{"compound": "KC2PO4N4H6", "space_group": "Fdd2", "system": "(110) surface", "method": "r2SCAN", "γ_surf [J/m^2]": 0.24}
{"compound": "(110) ThGe surface", "space_group": "I41md", "method": "r2SCAN", "remark": "perhaps lowered by a distortion", "γ_surf [J/m^2]": 1.00}
{"compound": "(10-14) Nb4SrNa3O12 surface", "space_group": "R-3c", "method": "r2SCAN", "γ_surf [J/m^2]": 1.14}
{"compound": "(010) Co3ReGe5Te3 surface", "space_group": "Pc", "system": "nonmagnetic calculation", "method": "r2SCAN", "γ_surf [J/m^2]": 0.93}
{"compound": "(001) PdZn8Cd15Mg8O32 surface", "space_group": "C2/m", "method": "r2SCAN", "γ_surf [J/m^2]": 0.75}
{"compound": "(100) ScGeO surface", "space_group": "P4/nmm", "method": "r2SCAN", "γ_surf [J/m^2]": 1.06}
{"compound": "(001) AlHgCuTe3 surface", "space_group": "C222", "method": "r2SCAN+rVV10", "γ_surf [J/m^2]": 0.35}
{"compound": "(010) In4Mg3 surface", "space_group": "Cmmm", "method": "r2SCAN+rVV10", "γ_surf [J/m^2]": 0.72}
{"compound": "(011) NbTl3S4 surface", "space_group": "Pnma", "method": "r2SCAN+rVV10", "γ_surf [J/m^2]": 0.25}
{"compound": "Nb2N3", "space_group": "Pnma", "system": "(100) surface", "method": "r2SCAN", "γ_surf [J/m^2]": 1.26}
{"compound": "SrPb2V2O8", "space_group": "R-3m", "system": "(01-18) surface", "method": "r2SCAN", "remark": "perhaps lowered by a distortion", "γ_surf [J/m^2]": 0.39}
{"compound": "(10-1) Y3Ba2Te6 surface", "space_group": "C2/m", "method": "r2SCAN+rVV10", "γ_surf [J/m^2]": 0.46}
{"compound": "(01-15) ordered CaSn0.5Ge0.5Te2 surface", "space_group": "R-3m", "method": "r2SCAN", "remark": "perhaps lowered by a distortion", "γ_surf [J/m^2]": 0.29}
{"compound": "(010) Cd3Cs2S4 surface", "space_group": "Ibam", "method": "r2SCAN+rVV10", "γ_surf [J/m^2]": 0.45}
{"compound": "(11-20) TaGe2 surface", "space_group": "P6222", "method": "r2SCAN", "γ_surf [J/m^2]": 1.54}
{"compound": "Li2HgAl2S5", "space_group": "C2221", "system": "(100) surface", "method": "r2SCAN", "γ_surf [J/m^2]": 0.51}
{"compound": "SnGeO4", "space_group": "P21/c", "system": "(001) surface", "method": "r2SCAN", "γ_surf [J/m^2]": 1.25}
{"compound": "(01-11) Al2Mg2Si6C7O3 surface", "space_group": "P-3m1", "method": "r2SCAN+rVV10", "γ_surf [J/m^2]": 3.06}
{"compound": "(111) Ta8Ir8Sr3Ba12KO48 surface", "space_group": "F-43m", "method": "r2SCAN", "γ_surf [J/m^2]": 1.51}
{"compound": "(111) Ga12PdY4 surface", "space_group": "Im-3m", "method": "r2SCAN", "γ_surf [J/m^2]": 1.14}
{"compound": "(0001) Pd3Re2 surface", "space_group": "R-3m", "method": "r2SCAN", "γ_surf [J/m^2]": 1.40}
{"compound": "(010) GaZrSc3Si2Te surface", "space_group": "Cmcm", "method": "r2SCAN+rVV10", "γ_surf [J/m^2]": 0.26}
{"compound": "(0001) Mg4Sb2O9 surface", "space_group": "P-3c1", "method": "r2SCAN", "γ_surf [J/m^2]": 1.22}
{"compound": "(001) NbZrGe surface", "space_group": "P4/nmm", "method": "r2SCAN", "γ_surf [J/m^2]": 2.12}
{"compound": "(100) ordered Sr3Ge0.75Si0.25O2 surface", "space_group": "I23", "method": "r2SCAN", "γ_surf [J/m^2]": 0.90}
{"compound": "HgZn2Te3", "space_group": "Imm2", "system": "(100) surface", "method": "r2SCAN+rVV10", "γ_surf [J/m^2]": 0.37}
{"compound": "NaBaSnTaO6", "space_group": "P42/mmc", "system": "(111) surface", "method": "r2SCAN", "remark": "may be polar", "γ_surf [J/m^2]": 1.40}
{"compound": "Hf7WO16", "space_group": "P1", "system": "(111) surface", "method": "r2SCAN", "remark": "may be polar", "γ_surf [J/m^2]": 1.49}
{"compound": "Ti4Au2SiC2", "space_group": "P63/mmc", "system": "(0001) surface", "method": "r2SCAN", "γ_surf [J/m^2]": 0.81}
{"compound": "(211) Cu2CaO4 surface", "space_group": "I41/a", "method": "r2SCAN", "remark": "may be polar", "γ_surf [J/m^2]": 1.40}
{"compound": "(001) Fe10O11 surface", "space_group": "C2", "method": "r2SCAN+U+rVV10", "γ_surf [J/m^2]": 0.32}
{"compound": "(10-11) Al3MoSc2 surface", "space_group": "R-3m", "method": "r2SCAN", "γ_surf [J/m^2]": 1.78}